Computed values

When Mn2CuGe (P4/mmm) is calculated with HSE06 hybrid DFT (remark: doubtful: it relaxed to a cell whose proportions differ from the given one's by over 8%), the magnetic moment is 2.13 μB/atom. We ran HSE06 hybrid DFT on PtPdCo4 (F-43m) (remark: doubtful: the run may have ended in a false, metastable or unconverged electronic or spin state) and found that its magnetic moment is 1.44 μB/atom. When GdSiO (C2/m) (-2% uniaxial strain along [11-20]) is calculated with r2SCAN meta-GGA, the magnetic moment is 0.00 μB/atom. When TiAlO3 (R-3) (+1% biaxial strain in the (0001) plane) is calculated with HSE06 hybrid DFT, the magnetic moment is 0.20 μB/atom. We ran DFT (PBEsol) on IrCo2Al3 (P4/mmm) and found that its magnetic moment is 0.04 μB/atom. We ran AM05 on ZrMn2Co2Cu (Imm2) (remark: not the ground state) and found that its magnetic moment is 0.56 μB/atom. When Ba3IrO6 (C2/m) is calculated with HSE12s (remark: not the ground state), the magnetic moment is 0.30 μB/atom. We ran r2SCAN meta-GGA on Ni4Au (C2/m) and found that its magnetic moment is 0.59 μB/atom.